1. 4H-silicon carbide, phosphorus on the silicon site (P_Si), 4H, Si(k) site, q = +1, defect concentration 1×10²⁰ cm⁻³, free-carrier scattering neglected: r²SCAN + T-matrix and Boltzmann transport (remark: this method missed its lab check on dopants that give free carriers; the defect's scattering is probably a little low) mean phonon-defect scattering rate (2 THz) 0.0038 ns⁻¹, mean phonon-defect scattering rate (3 THz) 0.020 ns⁻¹, mean phonon-defect scattering rate (4 THz) 0.066 ns⁻¹, mean phonon-defect scattering rate (6 THz) 0.45 ns⁻¹, mean phonon-defect scattering rate (8 THz) 2.5 ns⁻¹, mean phonon-defect scattering rate (12 THz) 5.4 ns⁻¹
2. wurtzite GaN (P63mc), Ag on Ga's site, charge -2, no free-carrier scattering, 1e20 defects/cm³: HSE06 (partly with r²SCAN force constants) + T-matrix and Boltzmann transport (remark: the same calculation in r2SCAN missed its lab check on dopants that give free carriers; the defect's scattering is probably a little low) mean phonon-defect scattering rate (1 THz) 0.15 ns⁻¹, mean phonon-defect scattering rate (1.5 THz) 1.3 ns⁻¹, mean phonon-defect scattering rate (2 THz) 31 ns⁻¹, mean phonon-defect scattering rate (3 THz) 59 ns⁻¹, mean phonon-defect scattering rate (4 THz) 55 ns⁻¹, mean phonon-defect scattering rate (6 THz) 77 ns⁻¹
3. B4 zinc(II) oxide, niobium on the zinc site (Nb_Zn), q = +3, defect density 1×10²⁰ cm⁻³, without phonon-carrier scattering: r²SCAN + T-matrix and Boltzmann transport (remark: this method missed its lab check on dopants that give free carriers; the defect's scattering is probably a little low; the change in the bonds probably reaches beyond the atoms calculated; the longest shear waves are probably too slow) mean phonon-defect scattering rate (0.5 THz) 0.53 ns⁻¹, mean phonon-defect scattering rate (1 THz) 5.4 ns⁻¹
4. diamond-cubic Ge (Fd-3m), interstitial Li, charge +1, no free-carrier scattering, 1e20 defects/cm³: PBEsol (partly with r²SCAN force constants) + T-matrix and Boltzmann transport (remark: the same calculation in r2SCAN missed its lab check on dopants that give free carriers; the host's gap nearly or wholly closes in this functional) mean phonon-defect scattering rate (0.5 THz) 0.0021 ns⁻¹, mean phonon-defect scattering rate (1 THz) 0.048 ns⁻¹, mean phonon-defect scattering rate (1.5 THz) 0.59 ns⁻¹, mean phonon-defect scattering rate (2 THz) 8.0 ns⁻¹, mean phonon-defect scattering rate (3 THz) 24 ns⁻¹, mean phonon-defect scattering rate (4 THz) 5.9 ns⁻¹
5. beta-silicon nitride (P63/m), carbon on the silicon site (C_Si), with 1 × 10²⁰ cm⁻³ of charge-neutral defects: r²SCAN + T-matrix and Boltzmann transport (remark: this method missed its lab check; this method makes the pure crystal's conductivity far too high) mean phonon-defect scattering rate (2 THz) 0.14 ns⁻¹, mean phonon-defect scattering rate (3 THz) 1.2 ns⁻¹, mean phonon-defect scattering rate (4 THz) 2.5 ns⁻¹, mean phonon-defect scattering rate (6 THz) 12 ns⁻¹, mean phonon-defect scattering rate (8 THz) 39 ns⁻¹, mean phonon-defect scattering rate (12 THz) 71 ns⁻¹
6. zinc-blende GaAs (F-43m), Te on As's site, charge +1, no free-carrier scattering, 1e20 defects/cm³: PBEsol (partly with r²SCAN force constants) + T-matrix and Boltzmann transport (remark: the same calculation in r2SCAN missed its lab check on dopants that give free carriers; the defect's scattering is probably a little low) mean phonon-defect scattering rate (0.5 THz) 0.013 ns⁻¹, mean phonon-defect scattering rate (1 THz) 0.35 ns⁻¹, mean phonon-defect scattering rate (1.5 THz) 7.6 ns⁻¹, mean phonon-defect scattering rate (2 THz) 31 ns⁻¹, mean phonon-defect scattering rate (3 THz) 15 ns⁻¹, mean phonon-defect scattering rate (4 THz) 15 ns⁻¹
7. alpha-aluminum oxide, bromine on the oxygen site (Br_O), q = +1, defect density 1×10²⁰ cm⁻³, without phonon-carrier scattering: HSE06 (partly with r²SCAN force constants) + T-matrix and Boltzmann transport (remark: the same calculation in r2SCAN missed its lab check on dopants that give free carriers; the defect's scattering is probably a little low) mean phonon-defect scattering rate (2 THz) 1.2 ns⁻¹, mean phonon-defect scattering rate (3 THz) 10 ns⁻¹, mean phonon-defect scattering rate (4 THz) 170 ns⁻¹, mean phonon-defect scattering rate (6 THz) 220 ns⁻¹, mean phonon-defect scattering rate (8 THz) 160 ns⁻¹, mean phonon-defect scattering rate (12 THz) 180 ns⁻¹
8. wurtzite aluminum nitride (P63mc), antimony on the aluminum site (Sb_Al), q = -2, defect density 1×10²⁰ cm⁻³, without phonon-carrier scattering: PBEsol (partly with r²SCAN force constants) + T-matrix and Boltzmann transport (remark: the same calculation in r2SCAN missed its lab check on dopants that give free carriers; the defect's scattering is probably a little low; from a small supercell, whose images affect the defect strongly) mean phonon-defect scattering rate (2 THz) 150 ns⁻¹, mean phonon-defect scattering rate (3 THz) 93 ns⁻¹, mean phonon-defect scattering rate (4 THz) 300 ns⁻¹, mean phonon-defect scattering rate (6 THz) 200 ns⁻¹, mean phonon-defect scattering rate (8 THz) 210 ns⁻¹, mean phonon-defect scattering rate (12 THz) 170 ns⁻¹
9. zinc blende GeSi, bismuth on the germanium site (Bi_Ge), ordered structure, +1 charge state, defect concentration 1×10²⁰ cm⁻³, electron-phonon scattering neglected: HSE06 (partly with r²SCAN force constants) + T-matrix and Boltzmann transport (remark: the same calculation in r2SCAN missed its lab check on dopants that give free carriers; the real, disordered material conducts heat much less well) mean phonon-defect scattering rate (0.5 THz) 0.038 ns⁻¹, mean phonon-defect scattering rate (1 THz) 0.90 ns⁻¹, mean phonon-defect scattering rate (1.5 THz) 12 ns⁻¹, mean phonon-defect scattering rate (2 THz) 250 ns⁻¹, mean phonon-defect scattering rate (3 THz) 55 ns⁻¹, mean phonon-defect scattering rate (4 THz) 49 ns⁻¹
10. periclase (magnesia), boron on the magnesium site (B_Mg), 1×10²⁰ cm⁻³ neutral defects, each with 1 unpaired electron and boron relaxed off-center: HSE06 (partly with r²SCAN force constants) + T-matrix and Boltzmann transport (remark: the same calculation in r2SCAN missed its lab check; leaves out scattering by the defect's spin or reorientation) mean phonon-defect scattering rate (2 THz) 0.65 ns⁻¹, mean phonon-defect scattering rate (3 THz) 3.4 ns⁻¹, mean phonon-defect scattering rate (4 THz) 12 ns⁻¹, mean phonon-defect scattering rate (6 THz) 130 ns⁻¹, mean phonon-defect scattering rate (8 THz) 150 ns⁻¹, mean phonon-defect scattering rate (12 THz) 190 ns⁻¹
11. zinc-blende GaP (F-43m), Cl on P's site, charge +2, no free-carrier scattering, 1e20 defects/cm³: PBEsol (partly with r²SCAN force constants) + T-matrix and Boltzmann transport (remark: the same calculation in r2SCAN missed its lab check on dopants that give free carriers; the defect's scattering is probably a little low) mean phonon-defect scattering rate (0.5 THz) 0.031 ns⁻¹, mean phonon-defect scattering rate (1 THz) 0.63 ns⁻¹, mean phonon-defect scattering rate (1.5 THz) 5.6 ns⁻¹, mean phonon-defect scattering rate (2 THz) 54 ns⁻¹, mean phonon-defect scattering rate (3 THz) 52 ns⁻¹
12. zinc blende indium(III) arsenide, tin on the arsenic site (Sn_As), q = -1, defect density 1×10²⁰ cm⁻³, without phonon-carrier scattering: HSE06 (partly with r²SCAN force constants) + T-matrix and Boltzmann transport (remark: the same calculation in r2SCAN missed its lab check on dopants that give free carriers; the defect's scattering is probably a little low) mean phonon-defect scattering rate (0.5 THz) 0.039 ns⁻¹, mean phonon-defect scattering rate (1 THz) 1.5 ns⁻¹, mean phonon-defect scattering rate (1.5 THz) 66 ns⁻¹, mean phonon-defect scattering rate (2 THz) 33 ns⁻¹
13. wurtzite BeO (P63mc), Cl on O's site, charge +1, no free-carrier scattering, 1e20 defects/cm³: r²SCAN + T-matrix and Boltzmann transport (remark: this method missed its lab check on dopants that give free carriers; the defect's scattering is probably a little low) mean phonon-defect scattering rate (3 THz) 0.47 ns⁻¹, mean phonon-defect scattering rate (4 THz) 1.9 ns⁻¹, mean phonon-defect scattering rate (6 THz) 24 ns⁻¹, mean phonon-defect scattering rate (8 THz) 170 ns⁻¹, mean phonon-defect scattering rate (12 THz) 87 ns⁻¹, mean phonon-defect scattering rate (16 THz) 98 ns⁻¹
14. cubic boron arsenide (F-43m), gallium on the boron site (Ga_B), with 1 × 10²⁰ cm⁻³ of charge-neutral defects: r²SCAN + T-matrix and Boltzmann transport (remark: this method missed its lab check) mean phonon-defect scattering rate (1.5 THz) 0.26 ns⁻¹, mean phonon-defect scattering rate (2 THz) 1.0 ns⁻¹, mean phonon-defect scattering rate (3 THz) 19 ns⁻¹, mean phonon-defect scattering rate (4 THz) 130 ns⁻¹, mean phonon-defect scattering rate (6 THz) 54 ns⁻¹, mean phonon-defect scattering rate (8 THz) 28 ns⁻¹
15. bixbyite In2O3 (Ia-3), vacancy on O's site, neutral, 1e20 defects/cm³: HSE06 (partly with r²SCAN force constants) + T-matrix and Boltzmann transport (remark: the same calculation in r2SCAN missed its lab check; a lower structure may have been missed; this charge state may not be the stable one) mean phonon-defect scattering rate (0.5 THz) 0.081 ns⁻¹, mean phonon-defect scattering rate (1 THz) 1.6 ns⁻¹, mean phonon-defect scattering rate (1.5 THz) 16 ns⁻¹, mean phonon-defect scattering rate (2 THz) 130 ns⁻¹, mean phonon-defect scattering rate (3 THz) 76 ns⁻¹, mean phonon-defect scattering rate (4 THz) 60 ns⁻¹
16. ZnInGaO4 (R3m), W on Ga's site, ordered model, charge +3, no free-carrier scattering, 1e20 defects/cm³: r²SCAN + T-matrix and Boltzmann transport (remark: this method missed its lab check on dopants that give free carriers; the defect's scattering is probably a little low; the real, disordered material conducts heat much less well) mean phonon-defect scattering rate (0.5 THz) 0.043 ns⁻¹, mean phonon-defect scattering rate (1 THz) 0.78 ns⁻¹, mean phonon-defect scattering rate (1.5 THz) 5.4 ns⁻¹, mean phonon-defect scattering rate (2 THz) 36 ns⁻¹, mean phonon-defect scattering rate (3 THz) 80 ns⁻¹, mean phonon-defect scattering rate (4 THz) 84 ns⁻¹
17. β-gallium(III) oxide (C2/m), oxygen vacancies, tetracoordinated oxygen site, charge-neutral, 1×10²⁶ defects/m³: r²SCAN + T-matrix and Boltzmann transport (remark: this method missed its lab check; a lower structure may have been missed; this charge state may not be the stable one) mean phonon-defect scattering rate (1.5 THz) 5.8 ns⁻¹, mean phonon-defect scattering rate (2 THz) 60 ns⁻¹, mean phonon-defect scattering rate (3 THz) 99 ns⁻¹, mean phonon-defect scattering rate (4 THz) 67 ns⁻¹, mean phonon-defect scattering rate (6 THz) 50 ns⁻¹
18. diamond (carbon), substitutional sulfur dopant (S_C), q = +1, S = 1/2, n_def = 1 × 10²⁰ cm⁻³, no scattering by free electrons or holes: r²SCAN + T-matrix and Boltzmann transport (remark: this method missed its lab check on dopants that give free carriers; leaves out scattering by the defect's spin or reorientation) mean phonon-defect scattering rate (4 THz) 0.87 ns⁻¹, mean phonon-defect scattering rate (6 THz) 5.3 ns⁻¹, mean phonon-defect scattering rate (8 THz) 23 ns⁻¹, mean phonon-defect scattering rate (12 THz) 270 ns⁻¹, mean phonon-defect scattering rate (16 THz) 240 ns⁻¹, mean phonon-defect scattering rate (24 THz) 120 ns⁻¹
19. monoclinic hafnia (P21/c), silicon on the hafnium site (Si_Hf), q = -2, defect density 1×10²⁰ cm⁻³, without phonon-carrier scattering: HSE06 (partly with r²SCAN force constants) + T-matrix and Boltzmann transport (remark: the same calculation in r2SCAN missed its lab check on dopants that give free carriers; the defect's scattering is probably a little low; the host's anharmonic force constants fit less well than usual) mean phonon-defect scattering rate (1.5 THz) 4.9 ns⁻¹, mean phonon-defect scattering rate (2 THz) 16 ns⁻¹, mean phonon-defect scattering rate (3 THz) 55 ns⁻¹, mean phonon-defect scattering rate (4 THz) 80 ns⁻¹, mean phonon-defect scattering rate (6 THz) 94 ns⁻¹, mean phonon-defect scattering rate (8 THz) 120 ns⁻¹
20. rutile stannic oxide, indium on the tin site (In_Sn), q = -1, defect density 1×10²⁰ cm⁻³, without phonon-carrier scattering: HSE06 (partly with r²SCAN force constants) + T-matrix and Boltzmann transport (remark: the same calculation in r2SCAN missed its lab check on dopants that give free carriers; the defect's scattering is probably a little low) mean phonon-defect scattering rate (1.5 THz) 0.095 ns⁻¹, mean phonon-defect scattering rate (2 THz) 0.35 ns⁻¹, mean phonon-defect scattering rate (3 THz) 7.2 ns⁻¹, mean phonon-defect scattering rate (4 THz) 14 ns⁻¹, mean phonon-defect scattering rate (6 THz) 21 ns⁻¹, mean phonon-defect scattering rate (8 THz) 49 ns⁻¹
21. zinc-blende AlAs (F-43m), vacancy on As's site, charge +1, no free-carrier scattering, 1e20 defects/cm³: HSE06 (partly with r²SCAN force constants) + T-matrix and Boltzmann transport (remark: the same calculation in r2SCAN missed its lab check on dopants that give free carriers; the defect's scattering is probably a little low; a lower structure may have been missed; this charge state may not be the stable one; rough, as an atom is too loosely held to be harmonic) mean phonon-defect scattering rate (0.5 THz) 1.9 ns⁻¹, mean phonon-defect scattering rate (1 THz) 760 ns⁻¹, mean phonon-defect scattering rate (1.5 THz) 39 ns⁻¹, mean phonon-defect scattering rate (2 THz) 30 ns⁻¹, mean phonon-defect scattering rate (3 THz) 69 ns⁻¹, mean phonon-defect scattering rate (4 THz) 96 ns⁻¹
22. zinc-blende BP (F-43m), interstitial Al, charge +3, no free-carrier scattering, 1e20 defects/cm³: PBEsol (partly with r²SCAN force constants) + T-matrix and Boltzmann transport (remark: the same calculation in r2SCAN missed its lab check on dopants that give free carriers; from a small supercell, whose images affect the defect strongly) mean phonon-defect scattering rate (1.5 THz) 0.049 ns⁻¹, mean phonon-defect scattering rate (2 THz) 0.16 ns⁻¹, mean phonon-defect scattering rate (3 THz) 0.98 ns⁻¹, mean phonon-defect scattering rate (4 THz) 4.1 ns⁻¹, mean phonon-defect scattering rate (6 THz) 50 ns⁻¹, mean phonon-defect scattering rate (8 THz) 110 ns⁻¹
23. zinc-blende InP (F-43m), Sc on In's site, neutral, 1e20 defects/cm³: PBEsol (partly with r²SCAN force constants) + T-matrix and Boltzmann transport (remark: the same calculation in r2SCAN missed its lab check) mean phonon-defect scattering rate (0.5 THz) 0.12 ns⁻¹, mean phonon-defect scattering rate (1 THz) 3.0 ns⁻¹, mean phonon-defect scattering rate (1.5 THz) 27 ns⁻¹, mean phonon-defect scattering rate (2 THz) 47 ns⁻¹, mean phonon-defect scattering rate (3 THz) 55 ns⁻¹
24. diamond cubic silicon, substitutional tantalum dopant (Ta_Si), neutral charge state, 1 unpaired electron, defect concentration 1 × 10²⁰ cm⁻³: HSE06 (partly with r²SCAN force constants) + T-matrix and Boltzmann transport (remark: the same calculation in r2SCAN missed its lab check; leaves out scattering by the defect's spin or reorientation; rough, as its electronic state depends on the k-points) mean phonon-defect scattering rate (1 THz) 1.8 ns⁻¹, mean phonon-defect scattering rate (1.5 THz) 25 ns⁻¹, mean phonon-defect scattering rate (2 THz) 770 ns⁻¹, mean phonon-defect scattering rate (3 THz) 130 ns⁻¹, mean phonon-defect scattering rate (4 THz) 190 ns⁻¹, mean phonon-defect scattering rate (6 THz) 120 ns⁻¹